## SnGe2SiO8 [Cmmm], -1% uniaxial strain along [100]
PBEsol results
longest distance from Si to its first shell of neighbours: 1.879 Å
mean transverse strain: 0.129 %

## WTaSi$_4$ [C2/m, monoclinic], +3% uniaxial strain along [100]
PBE results
longest distance from Si to its first shell of neighbours: 2.750 Å
mean transverse strain: -0.539 %

## ordered Sn$_{0.25}$Ge$_{0.25}$Si$_{0.5}$O$_2$ [C2, monoclinic], +1% biaxial strain in the (010) plane
r2SCAN results
longest distance from Si to its first shell of neighbours: 1.627 Å
strain normal to the (010) plane: -0.414 %

## disilicon dinitride oxide (Si$_2$N$_2$O) [Cmc2$_1$, orthorhombic], +2.4% uniaxial strain along [100]
LDA results
longest distance from Si to its first shell of neighbours: 1.730 Å
mean transverse strain: -0.565 %

## Ni$_3$PdSi$_4$ [Pm, monoclinic], -2% uniaxial strain along [001]
PBEsol results
longest distance from Si to its first shell of neighbours: 2.773 Å
mean transverse strain: 0.677 %

## ordered Ge$_{0.125}$Si$_{0.875}$ [Amm2, orthorhombic], +1% biaxial strain in the (100) plane
PBEsol results
longest distance from Si to its first shell of neighbours: 2.414 Å

## silicon(IV) oxide (SiO$_2$) [P1, triclinic], -3.6% biaxial strain in the (001) plane
PBEsol results
longest distance from Si to its first shell of neighbours: 1.641 Å
strain normal to the (001) plane: 2.336 %

## ordered W$_{0.5}$Mo$_{0.5}$Si$_2$ [P2, monoclinic], +2% biaxial strain in the (001) plane
PBEsol results
longest distance from Si to its first shell of neighbours: 2.707 Å
strain normal to the (001) plane: -0.895 %

## Pb$_3$Sn$_2$Si$_3$ [Pm, monoclinic], -0.8% biaxial strain in the (001) plane
PBE results
longest distance from Si to its first shell of neighbours: 2.773 Å
strain normal to the (001) plane: 0.816 %

## Gd2GeSi [Amm2], +0.8% biaxial strain in the (001) plane
PBEsol results
longest distance from Si to its first shell of neighbours: 2.570 Å
strain normal to the (001) plane: -0.329 %

## C54 titanium disilicide [Fddd, orthorhombic], at 1.5 GPa
PBEsol results
longest distance from Si to its first shell of neighbours: 2.757 Å
change in volume: -0.958 %

## Si$_2$GeO$_6$ [C222, orthorhombic], -1% biaxial strain in the (010) plane
r2SCAN results
longest distance from Si to its first shell of neighbours: 1.610 Å
strain normal to the (010) plane: 1.245 %

## NiPdTi$_2$Si$_4$ [Pm, monoclinic], +1.2% uniaxial strain along [001]
PBEsol results
longest distance from Si to its first shell of neighbours: 2.963 Å
mean transverse strain: -0.391 %

## Mo$_2$WSi$_6$ [C222, orthorhombic], -2% uniaxial strain along [100]
PBEsol results
longest distance from Si to its first shell of neighbours: 2.664 Å
mean transverse strain: 0.402 %

## SnSiO4 [P21], +2.4% uniaxial strain along [100]
r2SCAN results
longest distance from Si to its first shell of neighbours: 1.634 Å
mean transverse strain: -0.341 %

## ordered NiSi$_{0.25}$Ge$_{0.75}$ [Pm, monoclinic], +1% biaxial strain in the (010) plane
PBE results
longest distance from Si to its first shell of neighbours: 2.466 Å
strain normal to the (010) plane: -1.210 %